DFT results

crystal  symmetry  system  functional  lowest ω_opt(Γ) (< 0 if imaginary) [cm⁻¹]
CdZnS2  Pmn2_1  using the HgZnS2 cell parameters  hybrid DFT (HSE06)  52.87
Ba3Sb2O8  R-3m  +2.4% biaxial strain in the (0001) plane  DFT (r2SCAN)  -49.44